DFT results

I-42d CdSnP2(110) on a F-43m InSb(110) substrate / r²SCAN+rVV10 / interface separation energy 0.763 J/m² / minimum distance across the interface d_min 2.50 angstrom / interface dipole Δ 0.574 eV